{"formula": "SrBi2O6", "sg": "P-31m", "case": "Se substituting for O, 1 in 18", "xc": "r2SCAN+D3(BJ)", "substitutional energy [eV]": 2.34}
{"formula": "tetragonal zircon BVO", "case": "Hf replacing vanadium (Hf_V), 25% Hf", "xc": "r²SCAN", "remark": "doubtful", "total magnetization of the cell [μ_B]": 0.259, "maximum site-projected spin moment [μ_B]": 0.034}